Computed values

* gaseous GaH3(AsH3), name: (arsine)trihydridogallium: binary-encounter-Bethe (BEB) theory on Hartree-Fock orbitals with an ωB97M-V threshold (remark: this method missed its lab check) peak electron-impact total ionization cross section (TICS) 9.48 Å²
* Si2N2O in Cmc21, sinoite-type, c < b < a setting, (001)[010] shear, all other stress components relaxed: DFT-r2SCAN Cauchy shear stress τ under 1.4% shear deformation 2.04 GPa, Cauchy shear stress τ under 3.5% shear deformation 5.07 GPa, Cauchy shear stress τ under 7% shear deformation 9.94 GPa, Cauchy shear stress τ under 10.5% shear deformation 14.5 GPa, Cauchy shear stress τ under 14% shear deformation 18.5 GPa, Cauchy shear stress τ under 17.5% shear deformation 21.9 GPa
* parallel bilayer of Sb2Te3 sliding from AbCaB CaBcA to AbCaB AbCaB stacking, stacking order: bottom → top, anions: uppercase: r2SCAN+rVV10 lattice constant (fixed at the monolayer value) 4.263 angstrom
* OH⁻/N(CH3)4⁺ etching of the Si-H bond of the SiH2(GeH3)-H cluster (model for SiGe) in water, 1 M pre-complexed etchant, +3 explicit H2O, associative route: PBE0-D3(BJ)/SMD//B3LYP-D4 (remark: this method missed its lab check) relative Gibbs energy of the pre-reactive complex (25 °C, separated reactants as zero) 23.4 kJ mol⁻¹, first transition-state free energy referenced to the reactants at infinite separation (silicon–oxygen bond formation, 25 °C) 46.7 kJ mol⁻¹, relative Gibbs energy of intermediate 1 (adduct, 25 °C, separated reactants = 0) 22.0 kJ mol⁻¹, ΔG(isolated reactants → transition state 2) for cleavage of the Si–H bond at 25 °C 70.2 kJ mol⁻¹, Gibbs free energy of the second intermediate (bond cleaved, new group on the central atom) relative to the separated reactants at 25 °C 44.1 kJ mol⁻¹, product-complex free energy at 25 °C, referenced to the free reactants -52.7 kJ mol⁻¹
* wurtzite GaN in P63mc, Li on Ga's site next to Sc on Ga's site, charge -2: DFT-r2SCAN Bader charge on a single Ga atom at 3.9 Å from the defect centre 1.60 e, q_Bader(Ga) averaged over 2 atoms 4.1 Å from the defect center 1.61 e, q_Bader(Ga) averaged over 2 atoms 4.5 Å from the defect center 1.60 e
* hydroxylated α-Al2O3(0001), with 15.3 bridging OH per nm², reaction O-H* + Ta(NtBu)(NMe2)3 → O-Ta(NtBu)(NMe2)2* + HNMe2 (first ligand exchange), 1.37 nm² surface cell: RPBE//r2SCAN+rVV10 (remark: not checked against measurements; other bonds change too) reaction energy with reactants and products at infinite separation 0.23 eV
* amorphous ZrSiO4, one Ne atom, at one cell's bottleneck, in a ring of 5 Zr and 5 O atoms, centred 1.6 Å from the nearest atom of the undisturbed glass, closest contact Ne to O 2.31 Å: transition-state theory on r2SCAN+rVV10 (remark: not checked against measurements; a learned potential made the glass; bonds of the glass change; uncertain by an order of magnitude or more; a real film may be far more permeable) common logarithm of that cell's permeation coefficient in mol/(m s Pa) for a dilute gas at 25 °C -26.4, common logarithm of that cell's permeation coefficient in mol/(m s Pa) for a dilute gas at 200 °C -21.8, common logarithm of that cell's permeation coefficient in mol/(m s Pa) for a dilute gas at 400 °C -19.4, common logarithm of that cell's permeation coefficient in mol/(m s Pa) for a dilute gas at 900 °C -17.0
* monoclinic HfO2 in P21/c, Si on Hf's site next to Sn on Hf's site, charge +1, spin 1/2, about C1 symmetry, nucleus: Sn with 6 O at 1.99 to 2.11 Å, part of the defect, 4.86 Å from the atom with the most spin: DD-PBE0 on HSE06 geometries (remark: the isotropic part lacks core polarization) ¹¹⁹Sn isotropic hyperfine parameter 2.82 MHz, anisotropic part (A∥ − a)/2 of the ¹¹⁹Sn hyperfine interaction -0.25 MHz
* a shorted capacitor of wurtzite Ga0.67Sc0.33N (0001) between C-ended TiC(111) electrodes, 8 cation planes thick, ordered alloy with zigzag chains of the rarer cation, rock-salt TiC strained to fit the film, single domain, at the interface that the polarization points away from: r2SCAN+rVV10 (remark: not checked against measurements; the electrode is strained by up to 6.3%; an electrode reconstructed; an interface reacted) surface density of contacts between the film's Sc and the electrode's Ti 10.6 per nm², minimum Sc(film)–Ti(electrode) interatomic distance d_min 3.27 angstrom, mean interfacial bond length between film Sc and electrode Ti 3.47 angstrom
* amorphous indium gallium zinc oxide with an atomic ratio of In:Ga:Zn = 2:3:1, O atom (bonded to 1 In and 2 Ga; 3.77 Å from the defect) at interstitial H (charge -1; as a hydroxyl; nearest metals Ga at 2.3 Å, Ga at 2.4 Å, In at 2.7 Å, In at 2.8 Å and In at 3.0 Å): DFT-r2SCAN (remark: not checked against measurements; a learned potential made the glass; metals trap two of the electrons, and in HSE06 such forms are almost never as stable as charge +1; includes a lasting rearrangement of the glass; without the cell's charged background, about 0.2 eV higher per unit of positive charge; with the core hole its sign may differ) initial-state O 1s core-level shift (CLS) from the mean O binding energy in the defect-free film -0.09 eV, initial-state chemical shift of the O 1s XPS binding energy from the same atom's defect-free value 0.17 eV
* non-polar orthorhombic (Pbcn) Hf0.5Zr0.5O2 with Ti on 12.5% of the cation sites, clamped to the polar phase's (001) plane at 0% biaxial strain, in its own lowest orientation, one quasi-random Hf14Zr14Ti4O64 cell: DFT-r2SCAN (remark: not checked against measurements) minimum pseudocubic lattice parameter 5.009 angstrom, second-longest pseudocubic lattice parameter 5.266 angstrom, longest cell edge in the pseudocubic setting 5.588 angstrom
* β-Si3N4(0001) with 6.0 NH2 and 6.0 NH per nm², band of the wag of NH2 bonded to Hf and Si (mixed with the rock of NH2 bonded to Si; twist of NH2 bonded to Hf and Si; the higher in wavenumber of 2 such; one mode per cell) at the reacting site after the step N-HfCl(NH2)2* + NH3 → N-Hf(NH2)3* + HCl (earlier: HfCl4 binds at N-H and loses Cl as HCl, then NH3 replaces the grafted group's Cl with NH2, releasing HCl (twice)), 1.5 nm² cell: rev-vdW-DF2 (remark: such values missed their lab check in r2SCAN+rVV10; the product may have lower forms) band position (harmonic approximation) 948 cm^-1
* gaseous Mo(CO)(NH3), name: ammine(carbonyl)molybdenum: binary-encounter-Bethe (BEB) theory on G0W0 levels//ωB97X-D3(BJ) (remark: not checked against measurements) peak electron-impact total ionization cross section (TICS) 15.5 Å², electron energy at the ionization cross section maximum 66 eV
* (2,4-dimethylpentadienyl)(ethylcyclopentadienyl)ruthenium adsorbed on bare RuO2(110), associative (non-dissociative) adsorption at 0.85 nm⁻²: r2SCAN+rVV10 (remark: this method missed its lab check; partly dissociated, with a bond stretched by over 18%; the slab's magnetism is unchecked; the slab's magnetism is probably much exaggerated) electronic adsorption energy ΔE_ads, exothermic negative -2.51 eV
* elementary step SiI3N(C(CH3)(NCH3))(CH3)* → SiI2N(C(CH3)(NCH3))(CH3)* + I* on CoSi2(110) with mixed Co/Si termination: r2SCAN+rVV10//rev-vdW-DF2 (remark: the same calculation in rev-vdW-DF2 missed its lab check; the saddle has no imaginary mode on a rigid slab; DFT didn't follow the whole path) transition-state energy referenced to the vapour-phase reactant -1.22 eV
* Si(100)-(2×1), with one OH and one H on each dimer, and every OH on the same side of the row, Al atom (bonded to C and 2 Cl, and to O of the surface) of intact adsorbed AlMeCl2, coverage 0.85 per nm²: PBEsol ΔSCF on r2SCAN+rVV10 geometries (remark: not checked against measurements; the surface is metastable, as it has a lower form) core-level Al 2p3/2 binding-energy shift (relative to Al bonded to C and 2 Cl in gaseous AlMeCl2) -2.72 eV
* zinc-blende GaP, defect pair of a Ga-site vacancy and Si substituting for Ga, charge 0, Cs symmetry, atom: the defect's Si, with 4 P as neighbours: DFT-r2SCAN (remark: the ground state's spin is unsure; a nearby empty level may soften the modes too much) largest wavenumber from the one-atom partial Hessian (rest of the lattice frozen) 375 cm^-1, single-atom vibrational frequency along the axis of intermediate stiffness with all other atoms frozen 359 cm^-1, single-atom vibrational frequency in the softest direction with all other atoms frozen 350 cm^-1
* monolayer of MoS2, then modified (S replaced by F: 2.9 per nm²), recoil ejection of Mo from the surface, kick along the outward normal to the Mo atom, which has 3 Mo-S and 3 Mo-F bonds to the surface and lies 1.51 Å below the highest atom, 1.40 nm² cell at 0 K: r2SCAN+rVV10 on r2SCAN geometries (remark: not checked against measurements) energy cost of removing a neutral molybdenum atom with all atomic positions fixed 9.50 eV
* clean MgO(100) surface, N atom (in a molecule with no bond to the surface; bonded to 2 C and Hf; one of 3 alike) of intact adsorbed HfCp(NMe2)3, θ = 0.71 nm⁻²: PBEsol ΔSCF on r2SCAN+rVV10 geometries (remark: its lab check passed, but had no case like this) N 1s binding energy (referenced to the vacuum level of the adsorbate-free surface, calibrated to one measured line) 403.09 eV
* layered hexagonal (held flat) AlN with Mg on 8.33% of the cation sites and Zr on 8.33% of the cation sites, clamped to the wurtzite phase's (0001) plane at +3% biaxial strain, one quasi-random Al40Mg4Zr4N48 cell: r2SCAN+rVV10 volume/cation 20.09 Å^3, lattice constant ratio (c/a) 1.327, in-plane film stress, averaged over the two in-plane directions (tensile > 0) -11.0 GPa
* Al(CH3)2Cl + CH3CH2OH → Al(CH3CH2O)(CH3)Cl + CH4 (gas-phase protonolysis): CCSD(T)//ωB97X-D3(BJ) H(products) − H(reactants) at 298 K -143.1 kJ mol⁻¹
* (CH3)3CNH2* → CH3C(CH2)(CH3)NH2* + H* on acac-precovered Ru(0001) (2.5 acac/nm²), 1.59 nm² cell, acac: acetylacetonate: r2SCAN+rVV10//rev-vdW-DF2 (remark: the same calculation in rev-vdW-DF2 missed its lab check on clean surfaces' barriers) activation barrier relative to the adsorbed reactant 0.52 eV
* breaking of the Al-P bond in a cluster model of AlP, Al(OH)2(H2O)-PH2, on reaction with HF in the aqueous phase, with 3 extra explicit water molecules and 1 M etchant, via a direct route with no adduct, other than the lowest route identified: PBE0-D3(BJ)/SMD//B3LYP-D4 (remark: this method missed its lab check; the metal has fewer neighbors than in many solids, so may react far more easily than its film; the metal may hold too few waters; ωB97M-V's barriers on metals are below measured ones) activation free energy at 25 °C (largest rise from the reactants or any earlier minimum) 38.3 kJ mol⁻¹
* clean Al(111), ordered monolayer of the thiol C4H10S (R-SH → RS* + ½ H2, R = butyl), 3.63 molecules/nm², 1 per cell: rev-vdW-DF2 number of gauche torsions along the tails, Ng 0 per cell, ⟨N_bonds⟩ (molecule–surface) 2 per molecule, average distance from the adsorbate's S to the surface Al atoms it is bonded to 2.45 angstrom